At the ωB97M-V//ωB97X-D3(BJ) level, gaseous OCH2CF3⁺ (rearranged, cation of: 2,2,2-trifluoroethoxyl radical) shows a GS spin multiplicity of 1.

At the ωB97M-V//ωB97X-D3(BJ) level, gaseous RhHF2⁻ (anion of: difluorohydridorhodium) shows a GS spin multiplicity of 2.

According to ωB97M-V//ωB97X-D3(BJ), gaseous Pt(acac)⁻ (anion of: (acetylacetonato)platinum) has a GS spin multiplicity of 3.

At the ωB97M-V//PBE0-D3(BJ) level, gaseous CuBr shows a multiplicity of the most stable spin state of 1.

According to ωB97M-V//ωB97X-D3(BJ), gaseous RuO2I⁺ (cation of: iododioxoruthenium) (remark: a ground state's spin is unsure) has a GS spin multiplicity of 3.

According to ωB97M-V//PBE0-D3(BJ), gaseous V(vinyl)Cl3 has a multiplicity of the most stable spin state of 2.

At the ωB97M-V//ωB97X-D3(BJ) level, gaseous MoOF (name: fluorooxomolybdenum) shows a GS spin multiplicity of 4.

At the ωB97M-V//PBE0-D3(BJ) level, gaseous NbCl2 shows a multiplicity of the most stable spin state of 4.

According to ωB97M-V//ωB97X-D3(BJ), gaseous SbOF (name: fluorooxoantimony) has a GS spin multiplicity of 1.

At the ωB97M-V//PBE0-D3(BJ) level, gaseous [Ag(NMe2)]2 shows a multiplicity of the most stable spin state of 1.

According to ωB97M-V//ωB97X-D3(BJ), gaseous Re(NH2)⁺ (cation of: amidorhenium) has a GS spin multiplicity of 6.

According to ωB97M-V//ωB97X-D3(BJ), gaseous CuCp(OH)⁺ (cation of: (cyclopentadienyl)(hydroxo)copper) has a GS spin multiplicity of 3.

According to ωB97M-V//ωB97X-D3(BJ), gaseous NiH2⁺ (rearranged, cation of: nickel dihydride) has a GS spin multiplicity of 2.

According to ωB97M-V//ωB97X-D3(BJ), gaseous AlCl(NEt2)⁻ (anion of: chloro(diethylamido)aluminium) has a GS spin multiplicity of 1.

According to ωB97M-V//ωB97X-D3(BJ), gaseous RuBr⁺ (cation of: ruthenium monobromide) has a GS spin multiplicity of 5.

At the ωB97M-V//PBE0-D3(BJ) level, gaseous [NiCl2]2 (remark: spin-contaminated; a ground state's spin is unsure) shows a multiplicity of the most stable spin state of 1.

According to ωB97M-V//ωB97X-D3(BJ), gaseous SnO(OH)⁺ (rearranged, cation of: hydroxooxotin) has a GS spin multiplicity of 1.

At the ωB97M-V//ωB97X-D3(BJ) level, gaseous Zn(NiPr2)⁺ (cation of: (diisopropylamido)zinc) (remark: a ground state's spin is unsure; the ion is at best metastable) shows a GS spin multiplicity of 3.

According to ωB97M-V//PBE0-D3(BJ), gaseous MgI has a multiplicity of the most stable spin state of 2.

According to ωB97M-V//ωB97X-D3(BJ), gaseous Ga(allyl)Me⁻ (anion of: (allyl)(methyl)gallium) has a GS spin multiplicity of 1.

At the ωB97M-V//ωB97X-D3(BJ) level, gaseous PbOF⁺ (cation of: fluorooxolead) (remark: a ground state's spin is unsure) shows a GS spin multiplicity of 1.

According to ωB97M-V//PBE0-D3(BJ), gaseous Pt(MeCp)(CH3)3 has a ground-state spin degeneracy, 2S+1 of 1.

At the ωB97M-V//PBE0-D3(BJ) level, gaseous Mo(NMe2)5 shows a multiplicity of the most stable spin state of 2.

According to ωB97M-V//PBE0-D3(BJ), gaseous CuCl has a multiplicity of the most stable spin state of 1.